Computed values

formula; symmetry; functional; remark; result
HfSe2/ZrSe2 heterobilayer; -; r2SCAN+rVV10; -; "adhesion energy 13.8 meV/Å^2; vertical distance between the layers 3.42 Å; interfacial dipole -0.0316 eV"
Mg2Si (111) [Fm-3m]/WSe2 (0001) [P6_3/mmc] interface; -; r2SCAN+rVV10; -; "work of separation per unit area 0.431 J m-2; d_min (film–substrate) 2.81 Å; interfacial dipole -0.887 eV"
I4/mmm VNi3(112) on C2/c Y2GeO5(20-1); -; r2SCAN+rVV10; this method failed a lab check: work of separation; work of separation per unit area 1.88 J m-2
CaCO3 (21-34) [R-3c]/CuGaS2 (110) [I-42d] interface; -; r2SCAN+rVV10; -; "work of separation per unit area 0.594 J m-2; d_min (film–substrate) 1.92 Å; interfacial dipole -1.33 eV"
TaN (11-20) [P-6m2]/CuGaSe2 (103) [I-42d] interface; -; r2SCAN+rVV10; this method failed a lab check: work of separation; work of separation per unit area 2.40 J m-2
single-layer SnSe2 contacted by Au (111); -; r2SCAN+rVV10; -; "ideal work of separation (unrelaxed) 0.725 J m-2; vertical distance between the monolayer and the surface 2.55 Å; work function Φ of the contact 5.28 eV; vacuum level shift on adding the 2D layer -0.218 eV"
P63/mmc WSe2(0001) on P42/mnm TiO2(110); -; r2SCAN+rVV10; -; "work of separation per unit area 0.318 J m-2; d_min (film–substrate) 3.11 Å; interfacial dipole -0.271 eV"
Ag2F (10-10) [P-3m1]/MgMoN2 (10-12) [P6_3/mmc] interface; -; r2SCAN+rVV10 with HSE06 band edges; this method failed a lab check: a barrier's change between two metals on one substrate; "electron Schottky barrier 1.29 eV; hole Schottky barrier -0.0157 eV"
film of GaP (100) [F-43m] on Bi2OS2 (001) [P4/nmm]; -; r2SCAN+rVV10 with HSE06 band edges; -; "VBO (GaP relative to Bi2OS2) 0.213 eV; CBO (GaP relative to Bi2OS2) 1.49 eV"
PbBi2Te4/GaS heterobilayer; -; HSE06 with r2SCAN's spin-orbit shift; -; theoretical band gap E_g of GaS 3.30 eV
film of TeO3 (01-12) [R-3c] on SnO2 (100) [P4_2/mnm]; -; r2SCAN+rVV10 with HSE06 band edges; -; "VBO (TeO3 relative to SnO2) -0.320 eV; CBO (TeO3 relative to SnO2) -0.0265 eV"
Fd-3m SrPd2(111) on R-3c Al2O3(0001); -; r2SCAN+rVV10; this method failed a lab check: work of separation; work of separation per unit area 1.73 J m-2
Sr3GeO (100) [Pnma]/BaSnO3 (110) [Pm-3m] interface; -; r2SCAN+rVV10; -; "work of separation per unit area 1.98 J m-2; d_min (film–substrate) 2.42 Å; interfacial dipole -2.25 eV"
GeSb2Te4 (0001) [R-3m]/WS2 (0001) [P6_3/mmc] interface, lattice match 2; -; r2SCAN+rVV10; -; "work of separation per unit area 0.273 J m-2; d_min (film–substrate) 3.54 Å; interfacial dipole -0.0797 eV"
Im-3m Na(100) on Fm-3m ThGe(100); -; r2SCAN+rVV10; -; "work of separation per unit area 0.816 J m-2; d_min (film–substrate) 2.82 Å; contact potential difference -1.14 eV"
film of OsAl2 (001) [I4/mmm] on NaF (100) [Fm-3m]; -; r2SCAN+rVV10 with HSE06 band edges; -; "VBO (OsAl2 relative to NaF) 8.28 eV; CBO (OsAl2 relative to NaF) 0.482 eV"
Ti3Si on amorphous Al2O3; -; r2SCAN; "a learned potential made the glass; this method failed a lab check: effective work function on HfO₂"; effective metal work function 3.65 eV
film of TlBr (110) [Pm-3m] on MoTe2 (0001) [P6_3/mmc], lattice match 2; -; r2SCAN+rVV10 with HSE06 band edges; -; "VBO (TlBr relative to MoTe2) -0.589 eV; CBO (TlBr relative to MoTe2) 0.0526 eV"
ZnC4H2O4·2H2O; No. 14; a fit to the RPA's screening (on r2SCAN's bands); -; inverse screening length μ 1.37 Å⁻¹
Ti3SiC2 (10-12) [P6_3/mmc]/TiN (100) [Fm-3m] interface; -; r2SCAN+rVV10; -; "work of separation per unit area 2.08 J m-2; d_min (film–substrate) 1.89 Å; contact potential difference 1.87 eV"
CdBr2/InSe heterobilayer; -; r2SCAN+rVV10 with HSE06 band edges; this method failed a lab check: barrier for holes; VBO (InSe relative to CdBr2) 1.44 eV
P21/c La2SiO5(100) on Fm-3m MgS(100); -; r2SCAN+rVV10 with HSE06 band edges; -; "VBO (La2SiO5 relative to MgS) -1.73 eV; CBO (La2SiO5 relative to MgS) 0.682 eV"
V3B2 (100) [P4/mbm]/CdZnTe2 (100) [P-4m2] [zincblende (110)] interface; -; r2SCAN+rVV10 with HSE06 band edges; this method failed a lab check: a barrier's change between two metals on one substrate; "electron Schottky barrier 0.408 eV; hole Schottky barrier 1.12 eV"
CaFI on PtTe2; -; r2SCAN+rVV10 with HSE06 band edges; -; CBO (CaFI relative to PtTe2) 2.04 eV
interface between Mo3Si and SiGe (110); -; r2SCAN; -; γ_int 1.38 J m-2
WN (10-10) [P-6m2]/LaGa2 (10-12) [P6/mmm] interface; -; r2SCAN+rVV10; -; "work of separation per unit area 2.07 J m-2; d_min (film–substrate) 2.36 Å; contact potential difference 2.44 eV"
RuAl (110) [Pm-3m]/BaTiO3 (100) [P4mm] interface; -; r2SCAN+rVV10 with HSE06 band edges; this method failed a lab check: a barrier's change between two metals on one substrate; "electron Schottky barrier 0.500 eV; hole Schottky barrier 2.78 eV"
HoN (100) [Fm-3m]/MoSe2 (0001) [P6_3/mmc] interface; -; r2SCAN+rVV10; -; "work of separation per unit area 0.594 J m-2; d_min (film–substrate) 3.15 Å; interfacial dipole -0.873 eV"
Fm-3m Ca(100) on P4/nmm WO3(001); -; r2SCAN+rVV10; this method failed a lab check: work of separation; work of separation per unit area 4.06 J m-2
film of Cu2ZnSnSe4 (100) [I-4] on BeSe (100) [F-43m]; -; r2SCAN+rVV10 with HSE06 band edges; -; "VBO (Cu2ZnSnSe4 relative to BeSe) 0.538 eV; CBO (Cu2ZnSnSe4 relative to BeSe) -2.03 eV"
film of InGaSb2 (100) [P-4m2] [zincblende (110)] on ScCl3 (0001) [R-3]; -; r2SCAN+rVV10 with HSE06 band edges; -; "VBO (InGaSb2 relative to ScCl3) 4.48 eV; CBO (InGaSb2 relative to ScCl3) -0.558 eV"
BaO (100) [Fm-3m]/OsSb2 (010) [Pnnm] interface; -; r2SCAN+rVV10; -; "work of separation per unit area 0.416 J m-2; d_min (film–substrate) 3.71 Å; interfacial dipole -1.50 eV"